DFT results

HISS predicts that interstitial Fe in 4H-SiC [P63mc] (net spin 3 μB at charge +1 and 2 μB at charge 0, in a metastable form at charge +1) (remark: such barriers missed their lab check, and real ones can be far lower) has a Marcus capture barrier (electron capture at charge +1) of 0.77 eV and a Marcus capture barrier (hole capture at charge 0) of 1.67 eV.

r2SCAN meta-GGA predicts that a C-for-O substitution in quartz (SiO2) [P3_221, trigonal] (spin magnetic moments of 2 and 1 μB in charge states 0 and -1, respectively) (remark: such barriers missed their lab check, and real ones can be far lower) has a Marcus capture barrier (electron capture at charge 0) of 0.25 eV, a classical capture barrier from the configuration-coordinate curves (hole capture at charge -1) of 1.87 eV and a Marcus capture barrier (hole capture at charge -1) of 1.72 eV.

HSE06 hybrid DFT gives an Au-for-Hf substitution in monoclinic HfO2 [P2_1/c, monoclinic] (spin state with total moment 0 μB for defect charge +1 and 1 μB for defect charge 0, metastable form of the defect at charge 0) (remark: one charge is never the lowest (negative U); such barriers missed their lab check, and real ones can be far lower) a Marcus capture barrier (electron capture at charge +1) of 1.47 eV.

DD-r²SCAN gives substitutional Cr in diamond-cubic Ge [Fd-3m, cubic] (spin magnetic moments of 2 and 3 μB in charge states 0 and -1, respectively) (remark: may be a broken-symmetry spin state; the carrier changes its orbital on the way; such barriers missed their lab check, and real ones can be far lower) a Marcus capture barrier (electron capture at charge 0) of 0.11 eV and a Marcus capture barrier (hole capture at charge -1) of 0.20 eV.

r2SCAN meta-GGA gives substitutional Pt neighboring substitutional Sn in diamond cubic Si [Fd-3m, cubic] (spin magnetic moments of 1 and 0 μB in charge states +1 and 0, respectively) (remark: the spin is unsure; such barriers missed their lab check, and real ones can be far lower) a Marcus capture barrier (electron capture at charge +1) of 0.33 eV and a Marcus capture barrier (hole capture at charge 0) of 0.02 eV.

HISS predicts that a missing In atom in zincblende InP (spin state with total moment 1 μB for defect charge 0 and 2 μB for defect charge -1, metastable form of the defect at charge 0) (remark: the same atoms are lower as another defect; may be a broken-symmetry spin state; the spin is unsure; the carrier changes its orbital on the way; such barriers missed their lab check, and real ones can be far lower) has a Marcus capture barrier (hole capture at charge -1) of 0.02 eV.

HISS gives a Li-for-Zn substitution neighboring a missing In atom in indium gallium zinc oxide (InGaZnO4) [P2/m, monoclinic] (ordered-cation cell, In site, coordination number 6 (O), d_avg = 2.19 Å, M = 1 μB (q = -1), M = 2 μB (q = -2), metastable at q = -1) (remark: may be a broken-symmetry spin state; one charge is never the lowest (negative U); the carrier changes its orbital on the way; such barriers missed their lab check, and real ones can be far lower) a Marcus capture barrier (hole capture at charge -2) of 0.00 eV.

HSE06 hybrid DFT predicts that a C interstitial in β-Ga2O3 [C2/m, monoclinic] (spin magnetic moments of 0 and 1 μB in charge states +4 and +3, respectively) (remark: one charge is never the lowest (negative U); the host also self-traps holes; from an extrapolated curve; such barriers missed their lab check, and real ones can be far lower) has a Marcus capture barrier (hole capture at charge +3) of 0.03 eV.

r2SCAN meta-GGA gives an Ir-for-Ga substitution in hexagonal GaN (spin magnetic moments of 0 and 1 μB in charge states +2 and +1, respectively) (remark: such barriers missed their lab check, and real ones can be far lower) a Marcus capture barrier (electron capture at charge +2) of 0.33 eV, a classical capture barrier from the configuration-coordinate curves (hole capture at charge +1) of 0.08 eV and a Marcus capture barrier (hole capture at charge +1) of 0.06 eV.

HISS gives a missing O atom neighboring a H interstitial in bixbyite In2O3 (spin state with total moment 1 μB for defect charge +2 and 0 μB for defect charge +1, metastable form of the defect at charge +2) (remark: one charge is never the lowest (negative U); the pair isn't bound at some charges; one vibration describes it poorly; the host also self-traps holes; from an extrapolated curve; such barriers missed their lab check, and real ones can be far lower) a Marcus capture barrier (hole capture at charge +1) of 0.00 eV.

HISS gives interstitial Ir in alpha-Al2O3 [R-3c] (net spin 0 μB at charge +3 and 1 μB at charge +2, in a metastable form at charge +3) (remark: the same atoms are lower as another defect; the carrier changes its orbital on the way; such barriers missed their lab check, and real ones can be far lower) a Marcus capture barrier (electron capture at charge +3) of 0.80 eV, a classical capture barrier from the configuration-coordinate curves (hole capture at charge +2) of 1.18 eV and a Marcus capture barrier (hole capture at charge +2) of 0.95 eV.

HISS predicts that Pt on Hf's site in HfZrO4 [Pc] (net spin 1 μB at charge -1 and 0 μB at charge -2, in a metastable form at charge -1) (remark: the host also self-traps holes; such barriers missed their lab check, and real ones can be far lower) has a Marcus capture barrier (hole capture at charge -2) of 0.36 eV.

r2SCAN meta-GGA gives Ge on Zr's site in monoclinic ZrO2 [P21/c] (net spin 0 μB at charge 0 and 1 μB at charge -1) (remark: one charge is never the lowest (negative U); the host also self-traps holes; from an extrapolated curve; such barriers missed their lab check, and real ones can be far lower) a Marcus capture barrier (hole capture at charge -1) of 0.44 eV.

HISS gives a Pd-for-Zn substitution in wurtzite ZnO (spin magnetic moments of 2 and 3 μB in charge states +2 and +1, respectively) (remark: a lower electronic state was found; one vibration describes it poorly; from an extrapolated curve; such barriers missed their lab check, and real ones can be far lower) a Marcus capture barrier (electron capture at charge +2) of 0.33 eV and a Marcus capture barrier (hole capture at charge +1) of 0.28 eV.

r2SCAN meta-GGA predicts that a Mg-for-Si substitution in β-Si3N4 (spin magnetic moments of 2 and 1 μB in charge states 0 and -1, respectively) (remark: depends on the cell's size; such barriers missed their lab check, and real ones can be far lower) has a Marcus capture barrier (hole capture at charge -1) of 0.00 eV.

HSE06 hybrid DFT predicts that a Co-for-Si substitution in zincblende Si0.5Ge0.5 [F-43m, cubic] (ordered alloy, total magnetic moment 1 μB for q = 0 and 2 μB for q = -1) (remark: may be a broken-symmetry spin state; the carrier changes its orbital on the way; such barriers missed their lab check, and real ones can be far lower) has a Marcus capture barrier (electron capture at charge 0) of 1.69 eV and a Marcus capture barrier (hole capture at charge -1) of 0.21 eV.